Computed values

crystal, case, theory, remark, result
Cd diffusion along the Σ5 (310)[001] symmetric tilt grain boundary in fcc Cu, -, r2SCAN meta-GGA, this method missed its lab check, total activation energy for diffusion along [1-30] 1.72 eV
intragranular diffusion of Cl in bulk Mo, -, DFT (PBEsol), the same calculation in r2SCAN missed its lab check, "Qd, including any defect formation 3.16 eV"
"H diffusion in the fcc Ag matrix, away from grain boundaries", -, RPBE, the same calculation in r2SCAN missed its lab check, "Qd, including any defect formation 0.14 eV"
Cu diffusion along the (21-31) twin boundary in hcp Ru, -, RPBE, the same calculation in r2SCAN missed its lab check, "total activation energy for diffusion along [-12-1-3] 2.31 eV; activation energy including any defect formation (in the plane, perpendicular to [-12-1-3]) 2.83 eV; activation energy in the easiest direction minus the bulk value -2.12 eV; segregation-corrected activation energy difference, Qgb + E_seg − Q_bulk (easiest direction) -2.76 eV"
Cu self-diffusion along the coincidence interface of Cu(111) with Mo(110), "10:8 coincidence cell, rotation angle 5.3°, Mo strained by 0.3% and -1.7%", RPBE, the same calculation in r2SCAN missed its lab check; an idealized interface, total activation energy for diffusion along [-101] 1.37 eV; total activation energy for diffusion along [1-21] 1.54 eV; activation energy in the easiest direction minus the bulk value -0.32 eV
Ru self-diffusion along the coincidence interface of Ru(0001) with TiN(001), "16:11 supercell match, relative rotation 4.3°, with the strain (3.1% and -0.2%) applied to TiN", DFT (PBEsol), the same calculation in r2SCAN missed its lab check; an idealized interface, total activation energy for diffusion along [2-1-10] 2.64 eV; total activation energy for diffusion along [01-10] 2.64 eV; activation energy in the easiest direction minus the bulk value -2.92 eV
carbon diffusion along the Σ5 (210)[001] symmetric tilt grain boundary in fcc rhodium, -, r2SCAN meta-GGA, this method missed its lab check, "total activation energy for diffusion along [001] 1.14 eV; total activation energy for diffusion along [1-20] 1.43 eV; activation energy in the easiest direction minus the bulk value -0.47 eV; segregation-corrected activation energy difference, Qgb + E_seg − Q_bulk (easiest direction) -1.51 eV"
Cu diffusion along the fcc Al Σ3[1-10](111) STGB, -, RPBE, the same calculation in r2SCAN missed its lab check, "total activation energy for diffusion along [1-10] 1.00 eV; total activation energy for diffusion along [11-2] 1.00 eV; activation energy in the easiest direction minus the bulk value -0.14 eV; segregation-corrected activation energy difference, Qgb + E_seg − Q_bulk (easiest direction) -0.13 eV"
Cr diffusion in bulk fcc Au, -, DFT (PBEsol), the same calculation in r2SCAN missed its lab check, "Qd, including any defect formation 1.60 eV"
diffusion of Ni along the Σ3 (111) symmetric tilt grain boundary with a [1-10] tilt axis in bcc W, -, DFT (PBEsol), the same calculation in r2SCAN missed its lab check, "total activation energy for diffusion along [1-10] 2.64 eV; total activation energy for diffusion along [11-2] 2.64 eV; activation energy in the easiest direction minus the bulk value -2.13 eV; segregation-corrected activation energy difference, Qgb + E_seg − Q_bulk (easiest direction) -3.99 eV"
Cu self-diffusion along the coincidence interface of Cu(001) with TiN(001), "13:9 supercell match, relative rotation 33.7°, with the strain (1.5% and 1.5%) applied to TiN", DFT (PBEsol), the same calculation in r2SCAN missed its lab check; an idealized interface, total activation energy for diffusion along [110] 0.71 eV; total activation energy for diffusion along [-110] 0.71 eV; activation energy in the easiest direction minus the bulk value -1.36 eV
self-diffusion in bulk Ir, -, r2SCAN+rVV10, the same calculation in r2SCAN missed its lab check, "Qd, including any defect formation 4.61 eV"